Computed values

Crystal	Space group	Method	Remark	Result
Ni₂Th₂I	P6₃/mmc	PBEsol, quasi-harmonic to first order	-	direction-averaged linear CTE at room temperature from PBEsol 9.9 ppm/K; average αL (PBEsol, 300–1000 K) 9.6 ppm/K; PBEsol Grüneisen parameter γ at room temperature 1.12; coefficient of linear thermal expansion parallel to the a axis at room temperature calculated with PBEsol 8.5 ppm/K; b-axis coefficient of thermal expansion αb at room temperature calculated with PBEsol 8.5 ppm/K; PBEsol linear thermal expansion coefficient along the c axis at room temperature 12.7 ppm/K
Sc₅As₃P	P4/nmm	PBEsol, quasi-harmonic to first order	-	direction-averaged linear CTE at room temperature from PBEsol 10.3 ppm/K; average αL (PBEsol, 300–1000 K) 11.0 ppm/K; PBEsol Grüneisen parameter γ at room temperature 1.41
Al₂Be₃Ni	Cmcm	PBEsol, quasi-harmonic to first order	-	direction-averaged linear CTE at room temperature from PBEsol 12.5 ppm/K; average αL (PBEsol, 300–1000 K) 14.8 ppm/K; PBEsol Grüneisen parameter γ at room temperature 1.61
Be₃Ni₂Nb	P6/mmm	PBEsol, quasi-harmonic to first order	-	direction-averaged linear CTE at room temperature from PBEsol 8.2 ppm/K; average αL (PBEsol, 300–1000 K) 9.7 ppm/K; PBEsol Grüneisen parameter γ at room temperature 1.42; PBEsol temperature derivative of pressure at constant volume at room temperature 4.53 MPa/K
PtTi	Pnma	PBEsol, quasi-harmonic to first order	relaxed again to an a axis 11% shorter than its try's	direction-averaged linear CTE at room temperature from PBEsol 7.2 ppm/K; average αL (PBEsol, 300–1000 K) 7.3 ppm/K; PBEsol Grüneisen parameter γ at room temperature 1.50; PBEsol temperature derivative of pressure at constant volume at room temperature 3.91 MPa/K
Li5TaO5	I-4	PBEsol, quasi-harmonic to first order	-	direction-averaged linear CTE at room temperature from PBEsol 21.3 ppm/K; PBEsol Grüneisen parameter γ at room temperature 1.60; PBEsol temperature derivative of pressure at constant volume at room temperature 5.52 MPa/K
CuLi₃O₂	Ibam	PBEsol, quasi-harmonic to first order	-	direction-averaged linear CTE at room temperature from PBEsol 20.1 ppm/K; PBEsol Grüneisen parameter γ at room temperature 1.40; PBEsol temperature derivative of pressure at constant volume at room temperature 4.85 MPa/K
elpasolite dipotassium sodium hexafluoroaluminate	-	PBEsol, quasi-harmonic to first order	-	direction-averaged linear CTE at room temperature from PBEsol 31.9 ppm/K; PBEsol Grüneisen parameter γ at room temperature 1.66; PBEsol temperature derivative of pressure at constant volume at room temperature 4.34 MPa/K